First-principles data

With DFT (PBE), we obtain for chromium cobalt boride (CrCoB) [Fmmm, orthorhombic] a theoretical E_gap of 0.0 eV.